Simulation summary

crystal & case & theory & remark & result \\
\hline
elementary step NiCl$_{2}$* + H* → NiCl* + HCl* on Al/Ni-terminated NiAl(110) & - & harmonic transition-state theory on rev-vdW-DF2 & this method missed its lab check on barriers & 200 °C forward rate constant per site at unit coverages, log10(k/s⁻¹) -1.8; 300 °C forward rate constant per site at unit coverages, log10(k/s⁻¹) 1.0; 400 °C forward rate constant per site at unit coverages, log10(k/s⁻¹) 3.0; lg(k$_{rev}$/s⁻¹) at 300 °C, site-normalised, unit coverages 10.7 \\
single Zn atom on freestanding pristine monolayer SnS$_{2}$ in the 1T phase & adsorbed state, relaxed & r²SCAN+rVV10 & - & Hirshfeld moment on Zn 0.00 μ_B; M$_{tot}$ 0 μ_B \\
the gas-phase dissociative ionization e⁻ + HCOOH → HOCO⁺ + H + 2 e⁻ & parent molecule: formic acid & r²SCAN-D4//ωB97X-D3(BJ) & - & 0 K thermochemical limit for the reaction 12.19 eV \\
surface reaction SiH$_{2}$_ads → SiH_ads + H_ads on single-crystal Ru(10$\bar{1}$1) & - & harmonic transition-state theory on rev-vdW-DF2 & this method missed its lab check on barriers & 200 °C forward rate constant, log10(k/s⁻¹) 13.0; 300 °C forward rate constant, log10(k/s⁻¹) 13.1; 400 °C forward rate constant, log10(k/s⁻¹) 13.1; lg(k$_{rev}$/s⁻¹) at 300 °C, site-normalised, unit coverages 5.6 \\